Calculated properties

Al3Pt2 (space group P-3m1), O at a vacancy of Pt near Pt on Al's site, replacing one 1a Al atom / r²SCAN / relaxation volume (180-site supercell): -0.4 Å³ / distance from the defect atom to the nearest Al atom: 1.78 Å / Bader charge of the O defect atom: -1.80 e
wurtzite gallium(III) nitride, complex of Mn on the Ga site and the Ga vacancy, charge 0, spin 5/2, about Cs symmetry, nucleus: Ga with 4 N at 1.95 Å, 3.19 Å from the atom with the most spin, mean of 2 alike / PBEsol on HSE06 geometries (remark: may be spin-contaminated; not a gapped ground state in this method; the isotropic part lacks core polarization) / isotropic ⁶⁹Ga hyperfine coupling a: 9.59 MHz / axial ⁶⁹Ga hyperfine coupling b (A∥ = a + 2b): 0.69 MHz
Sn_6/Ge(100)-p(2×2), clean, asymmetric dimers, lowest-energy 2D structure, lying flat / r2SCAN+rVV10 (remark: the flat form isn't level) / shortest Sn-Sn distance within the cluster: 3.08 Å / shortest distance to a surface Ge atom: 2.66 Å / net Bader charge on the cluster: 1.36 e / net Hirshfeld spin moment on the cluster: 0.0 μB / adhesion energy against the free cluster frozen in this shape (positive if bound): 10.61 eV
HfSSe (S/Hf/Se, bottom to top) atop monolayer HfS2, AbC BaC stacking, stacking written from the bottom layer up, anion sites capitalized, lattice mismatch fully accommodated by strain / HSE06-D3(BJ) on r2SCAN+rVV10 geometries (remark: not checked against measurements) / electrostatic potential step (vacuum above minus below): -44.0 mV
Ru(EtCp)2 adsorbed on bare Ru(0001), coverage 0.99 per nm², reacted: its Ru on 3 Ru, 4 of its C on 1 Ru, 1 of its H on 1 Ru, rearranged, and in the adsorbate 4 Ru-C and 1 C-H bonds opened and 1 Ru-H bond formed / r2SCAN+rVV10 (remark: this method missed its lab check; other products may be lower) / reactive adsorption energy from the gas (negative if exothermic): -3.90 eV
amorphous 3:2:1 indium-gallium-zinc oxide, O atom (neighbours Ga at 1.88 Å (which has 4 O), In at 2.13 Å (6 O), In at 2.26 Å (6 O)), melt-quench model no. 5, without defects, 1 eV smearing, energy calibration from the experimental ZnO peak position / r2SCAN with half a core hole (remark: such values missed their lab check; a learned potential made the glass) / onset of the O K-edge absorption (where the cross-section reaches 0.25 Mb): 531.71 eV / centroid of the O K-edge absorption (over 528 to 548 eV): 538.17 eV / peak energy of the O K-edge absorption (the only peak): 534.4 eV
bare Si0.5Ge0.5(100), with buckled dimers (p(2×2)), F atom (in F5W; bonded to W; F-W 1.85 Å; one of 3 alike) of reacted WF6 (split into F5W (on Ge and Si) and F (on Si)), coverage 0.82 per nm² / r2SCAN on r2SCAN+rVV10 geometries (remark: one random arrangement of the alloy; other products may be lower) / Bader charge of F (ground state): -0.59 e / range of the initial-state F 1s shifts over the like atoms (highest less lowest): 0.27 eV
CF3C(O)CCO(ads) → CC(CF3)O(ads) + CO(ads) on Rh(100) / rev-vdW-DF2 / C-C distance in the transition state (breaking bond): 1.95 Å / magnitude of the transition state's imaginary frequency (rigid slab): 494 cm-1 / net Bader charge on the adsorbate in the transition state: -0.98 e / zero-point correction to the forward barrier: -0.06 eV
molybdenum mononitride (space group Pnma), Bi on the N site, Δμi ≤ 0 and vacancy E_f ≥ 0 as the only bounds on the rich limits, no limits from other compounds / optB86b-vdW on r2SCAN geometries (remark: not checked against measurements; the perfect host can distort, which makes this less sure) / solution energy (Mo-rich, Bi from bulk Bi): 9.62 eV / solution energy (N-rich, Bi from bulk Bi): 10.69 eV
(110)-oriented CuBr surface, reaction Cu* + Br* + 2 CO(g) → Cu vacancy + CuBr(CO)2(g) at a top Cu atom (originally bonded to 3 Br), A = 1.78 nm² per surface cell / rev-vdW-DF2//r2SCAN+rVV10 (remark: not checked against measurements; the whole slab distorted, so it may not be the real surface) / overall reaction energy per atom removed: -0.02 eV
disilicon dinitride oxide (space group Cmc2_1), sinoite structure (c < b < a), shear system (100)[001], all other stresses zero / HSE06 on r2SCAN geometries (remark: on a coarse k-mesh that may miss the band edges) / band gap (at r2SCAN's highest stress): 5.08 eV
3H-decorated Si vacancy near the Si3N4/Si(001) interface, 1.2 Å from interface 1 on the Si side / r²SCAN (remark: one site in one model; includes a wider rearrangement of the stack; its rebonding leaves an atom further out short of a bond; a nearby site is lower; a lower state of another sort isn't counted; its depth differs with its charge; not checked against measurements) / binding energy (positive if bound) relative to 3 separate atoms of interstitial H 8.5 Å into the Si (Fermi level at the VBM of Si): 4.19 eV